Simulation summary

clean Mo(110) vs. amorphous SiO2 with 4.1 OH/nm², initial uptake of Mo(CO)6 after the inhibitor butylphosphonic acid (100 Pa; a full layer wherever it stays), precursor pressure at the surface 10 Pa by transition-state theory on r2SCAN+rVV10 (no better than guessing on published processes) (remark: this method missed its lab check on sticking probabilities; first steps on ideal surfaces, not a film's selectivity; one patch of a glass that a learned potential made; the slab has a lower form; this approach missed its lab check on selectivity; uptake on Mo(110) may be too low; uptake on SiO2 may be too high) → orders of magnitude by which uptake on Mo(110) is faster than on SiO2 at 150 °C -65.3, orders of magnitude by which uptake on Mo(110) is faster than on SiO2 at 250 °C -53.6, orders of magnitude by which uptake on Mo(110) is faster than on SiO2 at 350 °C -45.7